First-principles data

r2SCAN+rVV10 predicts that Cs2NaErCl6 (Fm-3m) has an electron effective mass of 1.50 m_e. r2SCAN gives ScZr2Fe9 (No. 166) a mean Bader charge (Sc) of 1.59 e, a mean Bader charge (Zr) of 1.37 e and a mean Bader charge (Fe) of -0.48 e. r2SCAN+rVV10 predicts that Rb2BeSiTe4 (No. 70) has a formation energy of -0.67 eV/atom. r2SCAN gives Sr2RhPt3In4 (No. 115) a resistivity times mean free path along worst axis of 27.4 ×10⁻¹⁶ Ω m². r2SCAN predicts that Ca2LaSbN (No. 123) has a bulk modulus of 68 GPa. r2SCAN predicts that Sc4Pt5Ag (No. 123) has a mean Bader basin volume (Sc) of 9.9 Å³, a mean Bader basin volume (Pt) of 23.5 Å³ and a mean Bader basin volume (Ag) of 15.6 Å³. r2SCAN shifted to the HSE06 gap predicts that Na3AgPu2S6 (No. 12) has a refractive index at long wavelengths of 2.69, an electronic permittivity of 7.26, a refractive index at 589 nm of 2.42, a birefringence at long wavelengths of 0.570, a birefringence at 589 nm of 0.669 and an onset of direct absorption at 1 per μm of 1.36 eV. r2SCAN gives Sc5Si2Sb (I4/mcm) a calculated band gap of 0.00 eV.